DFT results

We ran TASK on a near-interface O vacancy with 2 N substituted for 2 O beside it, for amorphous Al2O3 on amorphous InGaZnO4 (1.2 Å from interface 1 on the amorphous Al2O3 side) (remark: one site in one model; one charge is only metastable; the glass itself may hold the carrier; the defect moves or rebonds away from this site; includes a wider rearrangement of the stack; an unsure charge correction; the same calculation in HSE06 missed its lab check) and found that its transition level above valence band of amorphous InGaZnO4 (+4/+3) is 0.19 eV. When a V_O–2H complex near the a-SiO2/a-InGaZnO4 interface in model 2 (1.8 Å from interface 2 on the amorphous SiO2 side) is calculated with DFT (r2SCAN) (remark: one site in one model; a metastable level in HSE06; the same calculation in HSE06 missed its lab check), the transition level above valence band of amorphous InGaZnO4 (+1/0) is 0.83 eV.